Computed values

With RPBE//r2SCAN+rVV10, we obtain for the etch step (*N)SiF3 + HF(g) + HF(g) → *NH + HF(g) + SiF4(g) (HF breaking the last Si-N back bond, with a second HF as the proton's relay; once the site has reacted with 2 HF; the site also has a dative bond to *NH2) on NH2/NH-terminated a-Si3N4 (4.3 NH2 nm⁻², 4.3 NH nm⁻²) (attack on the 1.73 Å bond of Si, initially 1.61, 1.61 and 1.63 Å from its three F neighbours and 1.73 and 2.15 Å from its two N neighbours, 1.16 nm² slab cell) (remark: not checked against measurements; its edge-sharing tetrahedra may be unusually reactive; one patch of a glass that a learned potential made; one site of one small amorphous model; the by-product is still bonded; the surface is metastable, as it has a lower form) a reaction energy (from the separated reactants to the adsorbed products, before desorption) of -1.16 eV and a desorption energy of both gaseous products of 0.07 eV.
Calculations on the reaction HCOOH* → HCO* + OH* on Mo(110) precovered with 6.2 O per nm² (1.12 nm² cell) with RPBE//rev-vdW-DF2 (remark: not checked against measurements) yield a reaction energy (each species adsorbed separately) of -1.15 eV.
Calculations on breakdown of CH3C(O)2CHC(C)O already adsorbed on iridium (100) into CH3C(O)2CHCO* and adsorbed C with optB88-vdW//rev-vdW-DF2 (remark: not checked against measurements) yield a reaction energy (each species adsorbed separately) of -0.65 eV.
Calculations on Al–Cl bond scission on Al-terminated NiAl(100) (*Al(N(CH3)2)Cl2 → *Al(N(CH3)2)Cl + *Cl) with optB88-vdW//rev-vdW-DF2 (remark: this method puts whole depositions too far uphill) yield a reaction energy (each species adsorbed separately) of -0.10 eV.
Calculations on the reaction Hdmap* → dmap* + H* on Al/Cu-terminated η2-CuAl(001) (axes b < c < a) (Hdmap: 1-dimethylamino-2-propanol, dmap: 1-dimethylamino-2-propoxide) with rev-vdW-DF2 (remark: not checked against measurements) yield a reaction energy (each species adsorbed separately) of -1.08 eV.
With PBE0-D3(BJ) on r2SCAN+rVV10 geometries, we obtain for the reaction Si-H + CH3OH → Si-OCH3 + H2 of one molecule with one Si-H bond in hydrogenated amorphous silicon carbide (SiC:H) with 42% H (modelled as Si40C44H60) (lowest found in a search over such bonds) (remark: the same calculation in r2SCAN+rVV10 missed its lab check on reaction energies; the glass is a bond-switching model) a reaction energy (from the free gas and the empty glass, with the by-product removed to the gas, negative if favourable) of -0.91 eV.
With RPBE//r2SCAN+rVV10, we obtain for the etch step (*NH)2(*O)Si(OH) + H2O(g) + H2O(g) → (*NH)(*O)Si(OH)2 + *NH2 + H2O(g) (H2O breaking the Si-N back bond, with a second H2O as the proton's relay) on amorphous Si2N2O surface bearing 1.7 NH2 groups, 3.4 OH groups and 3.4 NH groups per square nanometer (attack on the 1.73 Å bond of the Si with pre-reaction bonds to O (1.62, 1.66 Å) and N (1.70, 1.73 Å), in a cell of 1.18 nm²) (remark: not checked against measurements; its edge-sharing tetrahedra may be unusually reactive; one patch of a glass that a learned potential made; one site of one small amorphous model; the surface is metastable, as it has a lower form) a reaction energy (from the separated reactants to the separated products) of -0.11 eV, a reaction energy (from the separated reactants to the adsorbed products, before desorption) of -0.32 eV and a desorption energy of the gaseous product of 0.22 eV.
With RPBE//rev-vdW-DF2, we obtain for the reaction Al(CH3CH(CH2)CH3)(EtCp)* → Al(EtCp)* + CH3CH(CH2)CH3* on Al/Ru-terminated RuAl(110) (remark: this method puts whole depositions too far uphill; an adsorbate's ring lies on the surface, and has nearly left its metal) a reaction energy (each species adsorbed separately) of -0.32 eV.